SrPt3In2 (space group P6/mmm) / r2SCAN meta-GGA / Pt-site V_zz: -10.7 ×10²¹ V/m² / asymmetry parameter η of the Pt EFG tensor: 0.09
Ir2PtB2 (space group I4/mmm, #139), 193Ir Mössbauer spectrum / r2SCAN meta-GGA / quadrupole splitting ΔE_Q of Ir: 0.52 mm/s / Ir-site V_zz: 3.35 ×10²¹ V/m² / asymmetry parameter η of the Ir EFG tensor: 0.00